At the DFT-LDA level, As2 Au4 Pd1 Sn1 (space group #71) (remark: doubtful: it includes the strain energy of another functional's geometry) shows an energy of mixing from Au5SnAs2 and Pd5SnAs2 in the Immm structure of -5.171 meV/atom.
At the PET-MAD-S 1.6 (machine-learned potential) level, As2 Au1 Pd4 Sn1 (space group #71) (remark: doubtful: the cell and its end members may not have kept one structure) shows an energy of mixing from Au5SnAs2 and Pd5SnAs2 in the Immm structure of -0.958 meV/atom.